Calculated properties

r2SCAN predicts that BaLa₂In₂S₇ in Pbam has an elastic constant C44 of 32.3 GPa, an elastic constant C55 of 35.3 GPa and an elastic constant C66 of 25.0 GPa.
r2SCAN gives CdTiO₃ (cadmium titanate) in Pnma an elastic constant C11 of 333 GPa, an elastic constant C12 of 142 GPa, an elastic constant C13 of 160 GPa, an elastic constant C22 of 354 GPa, an elastic constant C23 of 131 GPa and an elastic constant C33 of 346 GPa.
r2SCAN+U predicts that V₄O₇F₅ in P1 has an elastic constant C11 of 79.8 GPa, an elastic constant C12 of 15.9 GPa, an elastic constant C13 of -10.2 GPa, an elastic constant C22 of 131 GPa, an elastic constant C23 of 27.3 GPa and an elastic constant C33 of 79.4 GPa.
r2SCAN+U gives Co₇(TeO₃)₄Br₆ in C2/c an elastic constant C44 of 19.7 GPa, an elastic constant C55 of 16.6 GPa, an elastic constant C66 of 15.4 GPa, an elastic constant C15 of -4.4 GPa, an elastic constant C25 of -3.2 GPa and an elastic constant C35 of -10.5 GPa.
r2SCAN predicts that Ba₃Mg₂Al₇ in R-3m has an elastic constant C11 of 87.1 GPa, an elastic constant C12 of 18.0 GPa, an elastic constant C13 of 25.7 GPa, an elastic constant C33 of 95.9 GPa, an elastic constant C44 of 38.7 GPa and an elastic constant C14 of -1.7 GPa.
r2SCAN+rVV10 gives PbBi₆PtI₁₂ in R-3 an elastic constant C15 of -1.4 GPa.
r2SCAN predicts that La2MgNi4Si3 in P-4m2 has an elastic constant C11 of 196 GPa, an elastic constant C12 of 53.3 GPa, an elastic constant C13 of 95.2 GPa, an elastic constant C33 of 156 GPa, an elastic constant C44 of 53.3 GPa and an elastic constant C66 of 30.1 GPa.
r2SCAN gives KAsO₃ (potassium metaarsenate) in P2₁2₁2₁ an elastic constant C44 of 6.2 GPa, an elastic constant C55 of 10.3 GPa and an elastic constant C66 of 19.5 GPa.
r2SCAN predicts that La₂Ir₄GaSi₃ in P-4m2 has an elastic constant C11 of 234 GPa, an elastic constant C12 of 154 GPa, an elastic constant C13 of 129 GPa, an elastic constant C33 of 252 GPa, an elastic constant C44 of 74.0 GPa and an elastic constant C66 of 52.7 GPa.
r2SCAN predicts that Pd₄Cu₃As in I4/mmm (remark: elastically unstable) has an elastic constant C11 of 269 GPa, an elastic constant C12 of 86.2 GPa, an elastic constant C13 of 143 GPa, an elastic constant C33 of 231 GPa, an elastic constant C44 of 57.6 GPa and an elastic constant C66 of -4.6 GPa.
r2SCAN gives La₃CoSn in P-1 an elastic constant C45 of -1.9 GPa, an elastic constant C46 of 1.0 GPa and an elastic constant C56 of 1.6 GPa.
r2SCAN gives PdSbO₄ in I4₁md an elastic constant C11 of 375 GPa, an elastic constant C12 of 15.3 GPa, an elastic constant C13 of 158 GPa, an elastic constant C33 of 390 GPa and an elastic constant C44 of 66.7 GPa.